pair of bare W(110) and, as its reference, amorphous SiO₂ with 4.1 OH/nm², initial uptake of bis(diethylamino)silane with no inhibitor, 10 Pa precursor partial pressure by transition-state theory on rev-vdW-DF2//r²SCAN+rVV10 (no better than guessing on published processes) (remark: this method missed its lab check on sticking probabilities; first steps on ideal surfaces, not a film's selectivity; one patch of a glass that a learned potential made; the reference surface relaxed to a lower form; the slab has a lower form; this approach missed its lab check on selectivity; uptake on W(110) may be too high) -> log10 of the ratio of the uptake rate on W(110) to that on SiO₂ at 150 °C 0.4, log10 of the ratio of the uptake rate on W(110) to that on SiO₂ at 250 °C 1.7, log10 of the ratio of the uptake rate on W(110) to that on SiO₂ at 350 °C 2.7
InGaZnO₄ quenched into the amorphous state at 3 K ps⁻¹, Ga atom (bonded to 4 O; 3.03 Å from the defect) at interstitial H (charge +1; as a hydroxyl; nearest metals Ga at 2.3 Å, Ga at 2.4 Å, In at 2.6 Å, Ga at 3.0 Å and Ga at 3.0 Å) by LAK on r²SCAN geometries (remark: such values missed their lab check; a learned potential made the glass) -> quadrupole interaction constant C_Q of the ⁷¹Ga nucleus -11.8 MHz
unsupported w-ZnO(112̄0) film (P6_3mc, 11 cation layers), adsorbate-free by one-shot HSE06 on r²SCAN+rVV10 orbitals and geometries (remark: this method missed its lab check; the k-mesh can miss a band edge) -> ionization energy (IE) from the bulk VBM to the mean vacuum level of the two faces 7.32 eV
gas-phase reaction IrF5 → IrF4 + F by r²SCAN-D4//PBE0-D3(BJ) (remark: not checked against measurements) -> ΔrH(298 K) 199.6 kJ mol⁻¹